compound; symmetry; case; theory; remark; result
the gas-phase dissociation BCl(NEtMe) → BCl + NEtMe; -; -; CCSD(T)//ωB97X-D3(BJ); not checked against measurements; bond dissociation energy D_0 3.55 eV
GaF3(01-12) (6-fold coordinated site); -; reaction Ga* + 3 F* + CH4(g) → Ga vacancy + GaF2(CH3)(g) + HF(g) at a top Ga atom (originally bonded to 6 F), 2.01 nm² cell; rev-vdW-DF2//r2SCAN+rVV10; r2SCAN+rVV10 missed its lab check on which materials etch; overall reaction energy per atom removed 4.09 eV
CH4 adsorbed on Ge(100)-(2×1), with one H on each dimer atom; -; coverage 0.78 per nm², intact; r2SCAN+rVV10; -; "deformation energy of the surface 0.00 eV; molecular deformation energy on adsorption 0.00 eV; interaction energy between the deformed adsorbate and the deformed surface -0.13 eV; E_ads,nl (nonlocal dispersion part of the adsorption energy) -0.10 eV; adsorption ΔZPE 0.03 eV; largest harmonic wavenumber of the adsorbed species 3146 cm⁻¹"
α-cristobalite SiO2(101) surface with a single-silanol density of 4.9 nm⁻²; -; "reaction O-SiH(NMe2)2* + N2O → O-Si(NMe2)2(OH)* + N2 (oxidant's insertion; following O-H* + SiH(NMe2)3 → O-SiH(NMe2)2* + HNMe2; the grafted Si is bonded to one O of the surface), 1.63 nm² cell"; transition-state theory on r2SCAN+rVV10; not checked against measurements; "log10 of the reaction rate per free site in s⁻¹ from the gas at 1 Torr and 100 °C -19.4; log10 of the reaction rate per free site in s⁻¹ from the gas at 1 Torr and 200 °C -14.6; log10 of the reaction rate per free site in s⁻¹ from the gas at 1 Torr and 300 °C -11.4; log10 of the reaction rate per free site in s⁻¹ from the gas at 1 Torr and 400 °C -9.2; lg(k/s⁻¹), adsorbed state → TS, at 100 °C -14.1; lg(k/s⁻¹), adsorbed state → TS, at 200 °C -8.4"
the Σ11 (332)[1-10] symmetric tilt grain boundary in CsCl-type RhAl; -; -; r²SCAN; not checked against measurements; "grain boundary energy per unit area 1.526 J m-2; excess volume per unit area 0.34 angstrom"
decomposition of chemisorbed or physisorbed Al(C2H5)I to surface-bound Al(C2H5) and I on Al/Sc-terminated Al3Sc(111); -; -; harmonic transition-state theory on r2SCAN+rVV10//rev-vdW-DF2; the same calculation in rev-vdW-DF2 missed its lab check on barriers; "log10(k_f/s⁻¹) at 200 °C 12.4; log10(k_f/s⁻¹) at 300 °C 12.4; log10(k_f/s⁻¹) at 400 °C 12.4; log10 of the reverse rate constant in s⁻¹ at 300 °C, per site at unit coverages 10.7"
(2×1)-reconstructed Si(100) surface with each dimer atom capped by a single Cl; -; etch step (*Si)2(*SiCl)Si• + ClF3(g) → (*Si)2(*SiCl)SiF + ClF2(g) (the dangling bond taking F from ClF3), 1.18 nm² cell; RPBE//r2SCAN+rVV10; "r2SCAN+rVV10 missed its lab check on barriers; a structure isn't fully relaxed; no saddle was found; other bonds change too; semilocal DFT tends to lower or remove radicals' barriers"; effective activation energy E_a,eff (largest rise from any state to any subsequent state, desorption included) 1.64 eV
the reaction MoI4* + SiCl3* → MoI3* + SiCl3I* on Si-terminated Mo3Si(110); -; -; RPBE//rev-vdW-DF2; -; activation barrier with respect to the separately adsorbed reactants 1.06 eV
decomposition of chemisorbed or physisorbed CH3N(CH3)CH2CHN(CH3)CH3 to surface-bound CH3N(CH3)CH2CN(CH3)CH3 and H on Al/Ni-terminated NiAl(110); -; -; harmonic transition-state theory on RPBE//rev-vdW-DF2; -; "log10(k_f/s⁻¹) at 200 °C 3.3; log10(k_f/s⁻¹) at 300 °C 5.0; log10(k_f/s⁻¹) at 400 °C 6.3; log10 of the reverse rate constant in s⁻¹ at 300 °C, per site at unit coverages 7.1"
monoclinic hafnia; -; fluorine incorporated on the oxygen sublattice complexed with nitrogen in an interstitial position, charge +1, spin 1/2, on the O site with 3 Hf at a mean 2.08 Å, about C1 symmetry; r2SCAN on HSE06 geometries; this charge is never the stable one; "total spin-up minus spin-down population of the F atoms 0.00 electrons; total spin-up minus spin-down population of the Hf atoms -0.01 electrons; total spin-up minus spin-down population of the N atoms 0.71 electrons; total spin-up minus spin-down population of the O atoms 0.30 electrons"
gas-phase dissociative electron attachment e⁻ + GeHEt3 → GeHEt2⁻ + C2H5; -; -; ωB97M-V//ωB97X-D3(BJ); not checked against measurements; minimum energy thermochemically required for the reaction at 0 K 1.87 eV
gaseous ZnCl2(NHMe2); -; name: dichloro(dimethylamine)zinc; B2GP-PLYP-D3(BJ)//ωB97X-D3(BJ); not checked against measurements; "adiabatic ionisation potential (AIP) for forming the cation as weakly bound fragments 8.91 eV; electron affinity (adiabatic) 0.38 eV; vertical electron detachment energy of the anion 1.72 eV"
gallium(III) nitride; P63mc; B on Ga's site at the perfect basal screw dislocation, Burgers vector 1/3⟨11-20⟩, line along ⟨11-20⟩, core structure: shuffle set, in the middle of a six-membered ring, one defect per 12.7 Å of line; r²SCAN; -; "nearest-neighbor distance of B at the dislocation core, charge state 0 1.46 angstrom; net atomic charge of B at the dislocation core from Löwdin population analysis, charge state 0 0.41 e; core-centre distance of the minimum-energy site, charge 0 2.2 angstrom; percentage excess in Voronoi volume, in the pristine core, at its preferred site in charge state 0 0.2 %"
gas-phase dissociation PdCp(NH2)⁻ (rearranged) → Pd(NH2)⁻ + Cp; -; -; ωB97M-V//ωB97X-D3(BJ); not checked against measurements; D(0 K) 2.73 eV
ordinary near-interface As–As bond in Al2O3/In0.5Ga0.5As(001) (As-terminated substrate); -; 1.2 Å into the In0.5Ga0.5As from interface 2, the lower As-terminated (001) face of In0.5Ga0.5As against Al2O3, total charge 0, reaction: As-As + H2 → As-H + H-As; r2SCAN + transition-state theory with a kT/h prefactor; "one path at one site in one model; a higher saddle may be missing; more than one step, with one saddle converged; not checked against measurements"; "log10 of the zero-point-energy-corrected forward reaction frequency in Hz (s⁻¹) at 125 °C 2.1; log10 of the zero-point-energy-corrected forward reaction frequency in Hz (s⁻¹) at 400 °C 6.8; log10(k_rev/s⁻¹) with zero-point energy correction at 125 °C 1.5; log10(k_rev/s⁻¹) with zero-point energy correction at 400 °C 6.4"
4H-silicon carbide; -; argon in an interstitial position; DD-RSH-CAM; "the carriers may be the host's own; a lower state may be missing; a charge may not be stable; this method missed its lab check on levels"; "ZPL (h⁺ capture at q = 0) 1.72 eV; lattice reorganization energy λ (h⁺ capture, initial q = 0) 0.65 eV; mean energy of the phonons coupled to hole capture by a centre of charge 0 87 meV; lower bound on the electron–phonon coupling strength (Huang–Rhys S) for hole capture at defect charge 0 7.5; classical barrier height E_b for nonradiative h⁺ capture at q = 0 0.45 eV; PL peak position for radiative hole capture by the 0 charge state 1.08 eV"
F-43m SiGe host with bismuth incorporated at 1.56% of the germanium lattice positions (3.7×10²⁰ cm⁻³); -; ordered alloy, periodic array of neutral dopants, at the undoped r2SCAN lattice, no spin-orbit coupling; HSE06 on r2SCAN geometries; this method missed its lab check; "Drude effective mass of the dopant-free host with as many conduction electrons, modelled with rigid bands 0.326 m₀; unscreened plasmon energy of the undoped host at matched electron density in the rigid-band approximation (RBA) 1.25 eV"
clean Rh(111); -; "O atom (in C4MoO4; bonded to C and Mo) of reacted Mo(CO)6 (split into C4MoO4 (on Rh) and 2 × CO (on Rh)), coverage 1.01 per nm²"; PBEsol ΔSCF on r2SCAN+rVV10 geometries; "not checked against measurements; other products may be lower"; shift in oxygen 1s binding energy, referred to the vacuum level by adding the adsorbate-free surface's work function, from that of oxygen bonded to carbon in molybdenum hexacarbonyl vapor -3.52 eV
amorphous multicomponent oxide with In, Ga and Zn cations in a mole ratio of 2:1:1; -; "Ga atom (bonded to 5 O; to 4 O without the defect; 3.59 Å from the defect) at an O vacancy holding one H (charge -1; as H on metal; the missing O was bonded to 2 In and 2 Zn; nearest metals Zn at 1.5 Å, Zn at 2.1 Å, In at 2.5 Å, In at 2.5 Å and In at 2.9 Å)"; LAK on r2SCAN geometries; "such values missed their lab check; a learned potential made the glass; it may ionize in a larger cell; metals trap two of the electrons, and in HSE06 such forms are almost never as stable as charge +1; includes a lasting rearrangement of the glass"; nuclear quadrupole coupling constant C_Q of ⁷¹Ga 20.7 MHz
baddeleyite (zirconium dioxide); -; carbon incorporated on the oxygen sublattice complexed with carbon incorporated on the oxygen sublattice, charge -2, on the O site with 4 Zr at 2.15 to 2.27 Å and the O site with 3 Zr at 2.05 to 2.16 Å, atom: C with 1 C at 1.52 Å and 4 Zr at 2.13 to 2.29 Å, part of the defect; HSE06 ΔSCF on r2SCAN geometries; such values missed their lab check; C 1s binding energy minus that of interstitial carbon in charge state +4 -10.97 eV
2H-molybdenum diselenide; -; chlorine incorporated on the selenium sublattice; HSE; this method missed its lab check; most positive stable charge 1 e
decomposition of chemisorbed or physisorbed SiH3Cl to surface-bound SiH3 and Cl on Co/Si-terminated CoSi(100); -; -; optB88-vdW//rev-vdW-DF2; not checked against measurements; Δ_rE for separately adsorbed species 0.04 eV
H at a Σ = 13 (431)[-111] symmetric tilt GB in body-centred cubic Mo; -; one solute atom per 1.01 nm²; RPBE; only its sign in r2SCAN was checked against measurements; Rice-Wang change in cleavage work per impurity atom (negative when embrittling), impurity at its minimum-energy site on either cleaved surface -0.70 eV
a-InZnO (In:Zn = 1:2); -; "O atom (bonded to 2 In and 2 Zn; 3.00 Å from the defect) at an O vacancy (charge +2; the missing O was bonded to 3 In and 1 Zn; nearest metals In at 2.3 Å, Zn at 2.5 Å, In at 2.7 Å, In at 3.2 Å and In at 3.3 Å)"; LAK on r2SCAN geometries; "such values missed their lab check; a learned potential made the glass"; C_Q(¹⁷O) 2.54 MHz
a-Si2N2O with coverages of 1.7 nm⁻² for NH2, 3.4 nm⁻² for OH and 3.4 nm⁻² for NH; -; etch step (*N)(*O)2Si(NH2) + HF(g) + H2O(g) → (*N)(*O)2SiF + H2O(g) + NH3(g) (HF replacing NH2, with H2O as the proton's relay), at the Si that starts bonded to O at 1.63, O at 1.64, N at 1.71 and N at 1.72 Å, whose 1.71 Å bond breaks, 1.18 nm² cell; transition-state theory on rev-vdW-DF2//r2SCAN+rVV10; "r2SCAN+rVV10 missed its lab check on barriers; its edge-sharing tetrahedra may be unusually reactive; one patch of a glass that a learned potential made; one site of one small amorphous model; the products lie above the transition state; the surface is metastable, as it has a lower form"; "log₁₀[k(25 °C)/s⁻¹] for reaction from the adsorbed complex 5.3; log₁₀[k(250 °C)/s⁻¹] for reaction from the adsorbed complex 8.2; log₁₀[k(600 °C)/s⁻¹] for reaction from the adsorbed complex 9.6"
interstitial F in amorphous In-Ga-Zn oxide (In:Ga:Zn = 3:1:2); -; charge -1, as a fluoride ion, with F bonded to Zn at 2.01 Å, Zn at 2.17 Å; r²SCAN; a learned potential made the glass; "highest harmonic frequency from a partial Hessian of the defect atoms only 320 cm⁻¹; QTAIM charge of that F atom -0.82 e"
an extra C atom in amorphous Ta36Si14N50; -; in one cell, at the most stable site, with nearby atoms Si 1.94, Si 1.95, Ta 2.12, Ta 2.15, Ta 2.47 Å away, without zero-point energy; r²SCAN; "not checked against measurements; a learned potential made the glass"; solution energy at the most stable site (per atom, from diamond) 0.04 eV
decomposition of chemisorbed or physisorbed Hf(NH2)Cl3 to surface-bound Hf(NH)Cl3 and H on Hf/N-terminated HfN(100); -; -; optB88-vdW//rev-vdW-DF2; "this method puts whole depositions too far uphill; the program warned about an electronic state"; Δ_rE for separately adsorbed species -0.38 eV
clean W(110); -; inhibitor layer of butanoic acid (bound by nPrCOOH → C4H7O* + O* + ½ H2), 1.48 nm² cell; rev-vdW-DF2//r2SCAN+rVV10; "r2SCAN+rVV10 missed its lab check on layers' densities and losses; the first product reacted further"; saturation uptake per unit area, until sites run out or further molecules gain over 1.9 eV less than the first 4.0 molecules per nm²
amorphous multicomponent oxide with In, Ga and Zn cations in a mole ratio of 2:1:3; -; "Zn atom (bonded to 5 O; 2.49 Å from the defect) at interstitial H (charge +1; as a hydroxyl; nearest metals In at 2.3 Å, Zn at 2.5 Å, In at 2.6 Å, Zn at 3.0 Å and In at 3.1 Å)"; LAK on r2SCAN geometries; "such values missed their lab check; a learned potential made the glass"; ⁶⁷Zn quadrupolar coupling constant C_Q -17.7 MHz
bixbyite indium(III) oxide; -; arsenic incorporated on the indium sublattice, in its lowest form at each charge; r²SCAN; not checked against measurements; "relaxation volume in charge state +2 with the Fermi level at the valence band maximum -8.4 Å³; relaxation volume of the defect with charge +2, electron chemical potential at the CBM 2.4 Å³; dΔE_f/dε for (001) in-plane biaxial strain (positive in tension), q = +2, ε_F = 0 at the VBM 89 meV/%; dE_f/dε for uniaxial stress ∥ [110] (ε > 0 in tension, q = +2, E_F = E_VBM, min. over orientations) 1 meV/%; maximum strain derivative of the defect formation energy over orientations, uniaxial tension along [110], charge state +2, Fermi level at the VBM 59 meV/%"
amorphous indium tin oxide with In:Sn = 5:1; -; -; r²SCAN; "a learned potential made the glass; not checked against measurements"; "share of O atoms that are 2-coordinate 0 %; share of O atoms that are 3-coordinate 41 %; share of O atoms that are 4-coordinate 58 %; share of O atoms that are 5-coordinate 1 %"